LaPdAuSn2 (space group P4/nmm, No. 129) / HSE06 / calculated band gap Eg: 0.00 eV
Co4AgSe8 (space group F-43m, No. 216), (001)-oriented surface, 14.9 Å film / r2SCAN+rVV10 / DOS within ~0.2 eV of EF: 0.482 states/eV per atom
Nb5WMo4 (space group P4/mmm), (101) surface, 9.4 Å film / rev-vdW-DF2 (remark: doubtful: it includes the strain energy of another functional's geometry) / surface formation energy: 3.42 J/m2
Pd5Al3 (space group Pbam), Au substituting for Pd (next to 5 Al and 7 Pd), 1 in 20 / r2SCAN / unit-cell parameter a: 5.381 Å / b-axis lattice constant: 10.55 Å / unit-cell parameter c: 4.056 Å / avg. dopant–NN distance (12 neighbors): 2.779 Å / volume change per atom: 0.676 %